First-principles data

Calculations on the gas-phase reaction cyclo[C(CH3)CH2CH2CH2CH] → MeCpH + H2 (MeCpH: 1-methylcyclopentadiene) with ωB97M-V//PBE0-D3(BJ) (remark: not checked against measurements) yield a reaction enthalpy at 298 K of 107.3 kJ mol⁻¹.
With scalar-relativistic Hartree-Fock, we obtain for a free pair of neutral antimony and thallium atoms (lowest-energy state found, with respect to the isolated atoms) (remark: not checked against measurements; lacks spin-orbit coupling, which matters here) a pair interaction energy at an interatomic distance of 2 Å of 6.164 eV, a pair interaction energy at an interatomic distance of 2.2 Å of 2.560 eV, a pair interaction energy at an interatomic distance of 2.4 Å of 0.907 eV and a pair interaction energy at an interatomic distance of 2.6 Å of 0.053 eV.
Calculations on a free-standing (011) film of 8 cation layers cut from monoclinic (P21/c) HfO2 (1×2 cell, bare) with r2SCAN+rVV10 (remark: not checked against measurements) yield a specific surface energy (mean of both faces) of 1.98 J m-2, an excess energy over the monoclinic bulk crystal (space group P21/c) of 576.8 meV per cation and a vacuum-level difference ΔE$_{vac}$ between the two sides (absolute value) of 0.00 eV.
With rev-vdW-DF2 on r2SCAN+rVV10 geometries, we obtain for the reaction Hf-N + H2O → Hf-OH + H-N of one molecule with one Hf-N bond in amorphous Hf2Si2O5N2 (lowest found in a search over such bonds) (remark: barely checked against measurements; a learned potential made the glass; probably about 0.2 eV too low, to judge by coupled cluster on molecules; the search is unsure in glasses with a metal; the attacked bond doesn't fully break) a transition-state energy relative to the gas-phase molecule and pristine glass of -0.56 eV.
With PBEsol on r2SCAN+rVV10 geometries, we obtain for an MFM capacitor at 0 V (ferroelectric: tetragonal P4mm PbTiO$_{3}$ (001), both electrodes: Pt (001)) (21 cation planes thick, ending in PbO, fcc Pt strained to fit the film, abrupt single-domain model) (remark: not checked against measurements) an out-of-plane internal field E$_{int}$ in the film (positive if parallel to the polarization) of -0.7 MV/cm.
With optB88-vdW//rev-vdW-DF2, we obtain for the reaction Co(tmeda)Cl2* + H* → Co(tmeda)Cl* + HCl* on Al/Co-terminated CoAl(110) (tmeda: tetramethylethylenediamine) (remark: the same calculation in rev-vdW-DF2 missed its lab check; only an estimate, as no saddle converged) an activation energy E$_{a}$ (reference: reactants adsorbed separately) of 1.24 eV.
Calculations on F$_\text{O}$–V$_\text{Zn}$ in zincite (ZnO) (charge +1, spin 1, about Cs symmetry, nucleus: F with 3 Zn at 2.05 to 2.06 Å, part of the defect, 3.61 Å from the atom with the most spin) with DD-PBE0 on HSE06 geometries yield a Fermi contact hyperfine constant for ¹⁹F of -0.97 MHz, a ¹⁹F dipolar hyperfine coupling T (A∥ = A$_{iso}$ + 2T) of 1.51 MHz and a Voronoi atomic spin population ρ of 0.001 electrons.
Calculations on a Ga atom (bonded to 4 O; 3.80 Å from the defect) at an O vacancy holding two H (charge +2; as one H on metal and a hydroxyl; the missing O was bonded to 2 In and 2 Zn; nearest metals In at 1.9 Å, In at 2.1 Å, Zn at 2.4 Å, Zn at 3.1 Å and Ga at 3.6 Å) in amorphous InGaZnO4 of low density (5.53 g/cm³) with r2SCAN (remark: such values missed their lab check; a learned potential made the glass) yield a ⁷¹Ga NMR quadrupolar coupling parameter C_Q of 17.7 MHz and an asymmetry parameter η of the electric field gradient tensor of 0.46.
Calculations on the reaction Mo(CO)6 → Mo(CO)5* + CO* at a full inhibitor layer of N,N-dimethylaniline (bound by PhNMe2 → C8H10N* + ½ H2; 2.0 per nm²) on bare W(110) (1.48 nm² cell) with optB88-vdW//r2SCAN+rVV10 (remark: not checked against measurements) yield a TS energy relative to separated reactants of -0.09 eV, an activation energy E$_{a}$ referenced to the adsorbed state of 0.52 eV, a transition-state energy difference between the inhibited and uninhibited surfaces (inhibited − uninhibited, each at its best site) of 4.42 eV and an energy of the adsorbed products relative to the separated reactants of -1.99 eV.
Calculations on the gas-phase reaction TiEtCl3 → TiHCl3 + C2H4 with CCSD(T)//PBE0-D3(BJ) (remark: not checked against measurements) yield a reaction enthalpy at 298 K of 149.3 kJ mol⁻¹.
With HISS, we obtain for a substitutional silicon defect (Si_C) near the SiO$_{2}$-on-SiC interface (4H polytype, (1$\bar{1}$00) plane) (at a depth of 0.2 Å in amorphous SiO$_{2}$ from interface 1, with 1 O and 3 Si nearest neighbors) (remark: one site in one model; one charge is only metastable; the same calculation in HSE06 missed its lab check) a (0/-1) charge transition level above the VBM of 4H-SiC of 4.17 eV and a (-1/-2) charge transition level above the VBM of 4H-SiC of 4.62 eV.
Calculations on tricarbonyl(2,3-dimethylbutadiene)ruthenium adsorbed on a full inhibitor layer of pyridine (bound by pyridine → pyridine*; 2.5 per nm²) on bare (0001) face of ruthenium (1.57 nm² supercell) with r2SCAN+rVV10 (remark: not checked against measurements; it binds more strongly between the inhibitors) yield a molecular adsorption energy (negative if bound) of -0.77 eV.
With TASK, we obtain for an interstitial H atom near the interface of a Si$_{3}$N$_{4}$ layer on Si(001) (7.2 Å on the Si side of interface 1, coordinated by 2 Si at charge +1 and by 1 Si at charge -1) (remark: one site in one model; a metastable level in HSE06; the same calculation in HSE06 missed its lab check) an E(+1/0) − E$_{V}$, with E$_{V}$ of Si of 0.71 eV and an E(0/-1) − E$_{V}$, with E$_{V}$ of Si of 0.52 eV.
With scalar-relativistic CCSD(T), we obtain for a free pair of neutral carbon and lanthanum atoms (lowest-energy state found, with respect to the isolated atoms) (remark: not checked against measurements) a pair interaction energy at an interatomic distance of 0.5 Å of 691.6 eV, a pair interaction energy at an interatomic distance of 0.6 Å of 394.6 eV, a pair interaction energy at an interatomic distance of 0.7 Å of 239.2 eV, a pair interaction energy at an interatomic distance of 0.8 Å of 150.6 eV, a pair interaction energy at an interatomic distance of 0.9 Å of 94.61 eV and a pair interaction energy at an interatomic distance of 1 Å of 57.87 eV.
Calculations on HBr on amorphous SiO$_{2}$ with 4.1 OH/nm² (intact molecule, surface coverage 0.69 nm^-2) with HSE06-D3//r2SCAN+rVV10 (remark: the same calculation in r2SCAN+rVV10 missed its lab check; one small patch, and a learned potential made the glass; the surface is metastable, as it has a lower form) yield an E$_{slab}$+ads − E$_{slab}$ − E$_{ads}$,free of -0.48 eV.
With r2SCAN with HSE06 band edges, we obtain for the point defect S$_\text{O}$ in ordered PbZr$_{0.5}$Ti$_{0.5}$O$_{3}$ [R3m] (9b site, nearest neighbors 1 Ti + 1 Zr, mean bond length 2.05 Å, growth limit giving the lowest formation energy, Δμ(S) = -0.92 eV and Δμ(O) = -2.09 eV vs. the elemental phases) (remark: not checked against measurements) a formation energy for E$_{F}$ in the middle of the band gap of 2.30 eV.